First-principles data

Formula & Space group & System & Theory & Remark & Result \\
\hline
Si$_{2}$N$_{2}$O (disilicon dinitride oxide) & Cmc2$_{1}$ & (F$_{\mathrm{O}}$ + P$_{\mathrm{Si}}$) complex, q = -2 & r2SCAN meta-GGA & - & Bader charge of Si (one atom 3.3 Å from the defect's centre) 3.13 e; Bader charge of N (one atom 3.4 Å from the defect's centre) -2.31 e; Bader charge of N (mean over 2 atoms 3.9 Å from the defect's centre) -2.30 e; Bader charge of O (one atom 4.0 Å from the defect's centre) -1.65 e; Bader charge of N (one atom 4.1 Å from the defect's centre) -2.31 e; Bader charge of O (one atom 4.1 Å from the defect's centre) -1.65 e \\
gaseous Sn(SiH3)2 & - & name: bis(silyl)tin & ωB97M-V//ωB97X-D3(BJ) & - & Sn 5p share of the extra electron's orbital in the relaxed anion 88 %; H 1s share of the extra electron's orbital in the relaxed anion 7 %; root-mean-square radius of the extra electron's orbital in the relaxed anion 2.1 Å \\
isolated neutral B–Co atom pair & - & lowest electronic state found, relative to the separated-atom limit & scalar-relativistic ωB97M-V & not checked against measurements & interaction energy (1.4 Å apart) -0.993 eV \\
the gas-phase dissociative ionization e⁻ + VOBr2 → VOBr⁺ + Br + 2 e⁻ & - & - & r2SCAN-D4//ωB97X-D3(BJ) & not checked against measurements & thermochemical threshold energy at 0 K 12.20 eV \\
gaseous GeH3(OSiMe3) & - & name: (trimethylsiloxy)germane & binary-encounter-Bethe (BEB) theory on Hartree-Fock orbitals with an ωB97M-V threshold & not checked against measurements & electron-impact ionization rate coefficient (Maxwellian electrons, kT = 2 eV) 2.6e-16 m³/s; electron-impact ionization rate coefficient (Maxwellian electrons, kT = 3 eV) 2.6e-15 m³/s; electron-impact ionization rate coefficient (Maxwellian electrons, kT = 5 eV) 1.9e-14 m³/s; electron-impact ionization rate coefficient (Maxwellian electrons, kT = 10 eV) 1.1e-13 m³/s \\
amorphous SiO$_{2}$ (1.4 free OH per nm²) & - & reaction Si* + TiF4(g) → [1 Ti in Si's place]* + SiF4(g) at a top Si atom (originally bonded to 4 O), 1.45 nm² surface cell & rev-vdW-DF2//r2SCAN+rVV10 & not checked against measurements; one patch of a glass that a learned potential made; the site is in a strained three-membered ring; the surface is metastable, as it has a lower form & reaction energy of the conversion -0.27 eV \\
the gas-phase ion-pair formation e⁻ + RuI4 → RuI3⁺ + I⁻ + e⁻ & - & - & PBE0-D3(BJ)//ωB97X-D3(BJ) & not checked against measurements; a ground state's spin is unsure & thermochemical threshold energy at 0 K 7.12 eV \\
bare (110)-oriented tungsten surface & - & O atom (bonded to 3 W of the surface; one of 4 alike) of reacted RuO4 (split into Ru (on W) and 4 × O (on W)), surface coverage 0.88 nm⁻² & RPBE ΔSCF on r2SCAN+rVV10 geometries & not checked against measurements; other products may be lower & core-level O 1s binding-energy shift (relative to O bonded to Ru in gaseous RuO4, after adding the adsorbate-free surface's work function) -3.96 eV \\
gaseous WCl4(NH2) & - & name: amidotetrachlorotungsten & PBE0-D3(BJ)//ωB97X-D3(BJ) & not checked against measurements & vertical ionization energy 8.47 eV; adiabatic ionization energy 8.28 eV; vertical electron affinity 2.65 eV; adiabatic electron affinity 2.86 eV; anion vertical detachment energy 3.12 eV \\
amorphous In-Ga-Zn oxide (In:Ga:Zn = 1:1:4) & - & O atom (bonded to 2 In and 1 Zn; 3.21 Å from the defect) at an O vacancy holding one H (charge +1; as H on metal; the missing O was bonded to 1 In and 2 Zn; nearest metals Zn at 1.8 Å, In at 2.0 Å, Zn at 3.0 Å, Zn at 3.1 Å and Ga at 3.1 Å) & HSE06 on r2SCAN geometries & such values missed their lab check; a learned potential made the glass & quadrupole coupling C_Q of ¹⁷O 6.54 MHz \\
In-Ga-Zn oxide (amorphous, 3:1:1 metal atomic ratio) & - & O atom (bonded to 1 In, 1 Ga and 2 Zn at 1.86 to 2.13 Å), defect-free quenched configuration #4 & LAK on r2SCAN geometries & such values missed their lab check; a learned potential made the glass & quadrupole coupling C_Q of ¹⁷O -1.57 MHz \\
wurtzite AlN co-doped with Ca (8.33% of cation sites) and Hf (8.33% of cation sites) & - & (0001) film, -2% epitaxial strain, one Al$_{40}$Ca$_{4}$Hf$_{4}$N$_{48}$ SQS supercell & DFT (PBEsol) & not checked against measurements & lattice constant a 3.146 Å; lattice constant c 5.128 Å \\